Calculated properties

[DFT-r2SCAN] NaLiO (space group P63/mmc): crystal density = 2.46 g/cm³, decomposition energy ΔEd (compound minus competing phases) = 63 meV per atom, E_coh = 3.44 eV atom⁻¹
[r2SCAN+rVV10] CuKTe (space group P63/mmc), gap: own, wavelength: 589, thickness: 500: calculated absorption onset relative to the band gap = 0.05 eV, calculated Kane energy at the minimum direct band gap = 5.22 eV, polarization anisotropy of the absorption onset = 1.77 eV, absorption coefficient at 589 nm = 8.40 per μm, theoretical maximum solar cell efficiency for a film 500 nm thick = 30.7 %, index of refraction at 589 nm = 2.77